GGA-PBEsol gives the band of the bend of OH bonded to two Hf (the higher in wavenumber of 2 such; one mode per cell) at the reacting site before the step OH* + aniline → NHPh* + H2O on hydroxylated m-HfO2(-111) with 2.3 terminal and 2.3 bridging OH groups per nm² (computational cell 1.3 nm² in area) (remark: such values missed their lab check in r2SCAN+rVV10) a harm. freq. of 1147 cm^-1.
RPBE at r²SCAN's lattice predicts that the Ca–P complex (Ca_Ga–P_N) in gallium nitride (GaN) (charge +1, C1 symmetry, local vibrational mode: the 3rd highest of 3, in a phonon gap) (remark: its lab check passed, but had no case like this) has a harm. freq. of 431 cm^-1.
r²SCAN+rVV10 predicts that the band of the twist of CH2 bonded to C and Si (mixed with the rock of CH3 bonded to C; the lower in wavenumber of 2 such; one mode per cell) at the reacting site after the step O-H* + Si(nPr)(OMe)3 → O-Si(nPr)(OMe)2* + MeOH on Q³ α-cristobalite SiO2(101) surface (4.9 SiOH nm⁻²) (computational cell 1.6 nm² in area) (remark: such values missed their lab check in r2SCAN+rVV10; the product may have lower forms) has a harm. freq. of 1011 cm^-1.
r2SCAN meta-GGA predicts that the Si–H complex (Si_In–H_i) in cubic indium(III) oxide (charge +2, C1 symmetry, local vibrational mode: the 7th highest of 7, mainly a stretch of O-Si) (remark: its lab check passed, but had no case like this) has a harm. freq. of 708 cm^-1 and a harmonic frequency with the defect's ²⁸Si replaced by ³⁰Si of 702 cm^-1.
PBEsol at r²SCAN's lattice gives the C–Mg complex (C_O–Mg_Zr) in monoclinic zirconium dioxide (charge +4, at a 3-fold site of O, C1 symmetry, local vibrational mode: the 3rd highest of 3, mostly of atoms other than the defect's C) (remark: its lab check passed, but had no case like this) a harm. freq. of 1066 cm^-1.
ωB97X-D3(BJ) predicts that gaseous ICl3⁺ (doublet, rearranged, cation of: iodine trichloride) has a harmonic frequency ω_2 (of 6 modes, lowest first) of 47 cm^-1, a harmonic frequency ω_3 (of 6 modes, lowest first) of 96 cm^-1, a harmonic frequency ω_4 (of 6 modes, lowest first) of 151 cm^-1, a harmonic frequency ω_5 (of 6 modes, lowest first) of 450 cm^-1 and a harmonic frequency ω_6 (of 6 modes, lowest first) of 581 cm^-1.
rev-vdW-DF2 predicts that the band of the wag of NH2 bonded to Si (mixed with the Si-N stretch of NH2 bonded to Si; 4 modes per cell) at the reacting site before the step N-H* + MoO2Cl2 → N-MoO2Cl* + HCl on Si(100)-2×1 saturated with one NH2 and one H per dimer (NH2 groups aligned on one side of the row) (computational cell 1.2 nm² in area) has a harmonic freq. (intensity-weighted avg.) of 523 cm^-1.
GGA-PBEsol predicts that the band of the bend of OH bonded to two Al (the 4th highest in wavenumber of 4 such; one mode per cell) at the reacting site before the step O-H* + SiMe3Cl → O-SiMe3* + HCl on (0001)-oriented α-Al2O3 with a hydroxylated surface (15.3 bridging OH sites/nm²) (computational cell 1.4 nm² in area) (remark: such values missed their lab check in r2SCAN+rVV10; less sure, as it couples to atoms that were held) has a harm. freq. of 737 cm^-1.
r²SCAN+rVV10 gives a gain peak (mostly the N-H stretch of hydrogen-bonded NH bonded to two Si) in the infrared difference spectrum (after less before, reacting groups only, field normal to the surface, 20 cm-1 line width) of the step N-HfCl3* + NH3 → N-HfCl2(NH2)* + HCl (earlier: HfCl4 binds at N-H and loses Cl as HCl) on (0001) surface of β-Si3N4 bearing 6.0 NH2 and 6.0 NH per square nanometer (computational cell 1.5 nm² in area) (remark: such values missed their lab check in r2SCAN+rVV10; the product may have lower forms) a harm. freq. of 3103 cm^-1.
ωB97X-D3(BJ) gives gaseous ReH3 (name: rhenium trihydride) (remark: a ground state's spin is unsure) a harmonic frequency ω_1 (of 6 modes, lowest first) of 183 cm^-1, a harmonic frequency ω_2 (of 6 modes, lowest first) of 409 cm^-1, a harmonic frequency ω_3 (of 6 modes, lowest first) of 590 cm^-1, a harmonic frequency ω_4 (of 6 modes, lowest first) of 1773 cm^-1, a harmonic frequency ω_5 (of 6 modes, lowest first) of 1992 cm^-1 and a harmonic frequency ω_6 (of 6 modes, lowest first) of 2066 cm^-1.
ωB97X-D3(BJ) predicts that gaseous P(NH2) (name: amidophosphorus) (remark: a ground state's spin is unsure) has a harmonic frequency ω_1 (of 6 modes, lowest first) of 316 cm^-1, a harmonic frequency ω_2 (of 6 modes, lowest first) of 839 cm^-1, a harmonic frequency ω_3 (of 6 modes, lowest first) of 876 cm^-1, a harmonic frequency ω_4 (of 6 modes, lowest first) of 1582 cm^-1, a harmonic frequency ω_5 (of 6 modes, lowest first) of 3580 cm^-1 and a harmonic frequency ω_6 (of 6 modes, lowest first) of 3680 cm^-1.
RPBE at r²SCAN's lattice predicts that the Mg–H complex (Mg_Si–H_i) in 4H-silicon carbide (4H polytype, charge 0, C1 but nearly Cs symmetry, local vibrational mode: the 2nd highest of 3, a bend or wag of H across its bond to C) has an ω_harm (96-site cell, 1 k-point) of 1311 cm^-1.